Simulation summary

Compound	Symmetry	Method	Result
CoPtSn4	P4/mmm	RPBE	frequency of the lowest Γ-point optical mode (negative values denote imaginary frequencies) 63.49 cm-1
TiSi2C3	#36	PBEsol	direction-averaged hole mass mh (harmonic mean) 1.342 m_e; Hill shear modulus 94.37 GPa; Young's modulus E in the Hill approximation 244.4 GPa; Hill-averaged Poisson ratio 0.295; longitudinal sound velocity vl (polycrystalline) 9.625 km s⁻¹